Calculated properties

Task: estimate the LDA result for Pb4CdSe2Te3 (R3m, #160).
Answer: hole mass (harmonic mean over directions) 0.172 m_e

Q: What does rVV10 give for CdSnS2 (P4/mmm)?
A: The density is 5.278 g/cm³, the mean distance to the nearest neighbour is 2.852 Å, the lattice constant a is 4.035 Å, the lattice constant c is 5.704 Å and the mean distance from the Cd site to its 3 nearest neighbours is 2.853 Å.

Task: estimate the vdW-DF-C09 result for CsPS2 (R-3m, #166).
Answer: hole mass (harmonic mean over directions) 0.432 m_e

Q: What does PBEsol give for YNbO4 (P2/c, #13)?
A: The lowest optical phonon at the zone centre (negative if imaginary) is 142.6 cm⁻¹, the mean electronic relative permittivity is 4.982, the mean lattice thermal conductivity at 300 K is 6.523 W/(m K), the mean lattice thermal conductivity at 300 K with a single isotope of each element is 6.525 W/(m K) and the long-wavelength refractive index (mean over directions) is 2.232.

Task: estimate the r2SCAN+rVV10 result for LaRu2P2 (I4/mmm, #139).
Answer: density of states within about 0.2 eV of the Fermi level 0.523 states/eV per atom

Task: estimate the PBEsol+SOC result for Sr2Li2CoO2S2 (I4/mmm, #139).
Answer: density of states within about 0.2 eV of the Fermi level 0.317 states/eV per atom, largest spin moment on one atom 1.639 μB and largest orbital moment on one atom, in size 0.082 μB

Task: estimate the r2SCAN result for Ti8CuAgZn2 (I4/mmm, #139).
Answer: density of states within about 0.4 eV of the Fermi level 0.743 states/eV per atom, highest zone-centre vibration of the computed cell 294.0 cm⁻¹ and energy of mixing from Ti4AgZn and Ti4CuZn in the P4/mmm structure 13.12 meV/atom

Q: What does r2SCAN give for NbRu2RhAl2 (P2/m, #10)?
A: The volume is 14 Å³ per atom.

Q: What does r2SCAN give for Ti4Ag3Hg (I4/mmm, #139) (remark: without LO-TO splitting)?
A: The highest zone-center phonon is 259 cm⁻¹.

Q: What does r2SCAN give for Li2Be2PSb (P4mm, #99) (remark: doubtful: two programs disagree under PBEsol)?
A: The lattice thermal conductivity across the c axis at 300 K is 4.285 W/(m K).

Q: What does MACE-MPA-0+D3(BJ) (machine-learned potential) give for CN (Pnnm) (+0.5% uniaxial strain along [010])?
A: The lowest optical phonon at the zone centre (negative if imaginary) is 286.9 cm⁻¹.

Task: estimate the PET-MAD-S 1.6 (machine-learned potential) result for InGa5Sb3As3 (P3m1, #156).
Answer: volume 27 Å³ per atom